Task: estimate the rev-vdW-DF2 result for an ordered monolayer of the phosphonic acid C6H6F9O3P (R-PO(OH)2 → RPO3H* + ½ H2, R = 1H,1H,2H,2H-perfluorohexyl) on unmodified molybdenum (110) (areal density 2.38 nm⁻², 1-molecule supercell) (remark: this kind of calculation missed its lab check; such changes were mostly too negative).
Answer: coating-induced work function change -0.02 eV